We ran LDA on NiTeSe (P3m1) and found that its near-Fermi-level density of states (DOS, window half-width ≈ 0.2 eV) is 0.479 states/eV per atom and its Fermi-surface average of v_F is 5.607 10⁵ m/s.

When tetragonal TeSe (P4/mmm, No. 123) is calculated with WC, the near-Fermi-level density of states (DOS, window half-width ≈ 0.2 eV) is 0.603 states/eV per atom.

We ran PBEsol on the (112̄0) surface of hexagonal CoCu (P6̄m2, No. 187) (film thickness 7.4 Å) and found that its near-Fermi-level density of states (DOS, window half-width ≈ 0.2 eV) is 1.132 states/eV per atom, its spin polarization near E_F is -71.90 % and its maximum site-projected spin moment is 1.847 Bohr magnetons.

When the (010) surface of orthorhombic Hf₂ZrTi₂N₅ (Imm2, No. 44) (film thickness 4.4 Å) is calculated with LDA, the near-Fermi-level density of states (DOS, window half-width ≈ 0.2 eV) is 0.558 states/eV per atom.

We ran r2SCAN on the (112̄0) surface of trigonal PdInSn (P3m1, No. 156) (film thickness 5.1 Å) (remark: doubtful) and found that its near-Fermi-level density of states (DOS, window half-width ≈ 0.2 eV) is 0.610 states/eV per atom.

We ran PBEsol on the (001) surface of orthorhombic NbV₂Si₆ (C222, No. 21) (film thickness 6.4 Å) and found that its near-Fermi-level density of states (DOS, window half-width ≈ 0.2 eV) is 0.983 states/eV per atom.

We ran PBEsol on the (112̄0) surface of trigonal Ni₂GaAl₂ (P3m1, No. 156) (film thickness 8.0 Å) (remark: doubtful) and found that its near-Fermi-level density of states (DOS, window half-width ≈ 0.2 eV) is 0.470 states/eV per atom.

We ran r2SCAN on rhombohedral NiSnSb₂ (R3m, No. 160) and found that its near-Fermi-level density of states (DOS, window half-width ≈ 0.2 eV) is 0.585 states/eV per atom and its Fermi-surface average of v_F is 6.075 10⁵ m/s.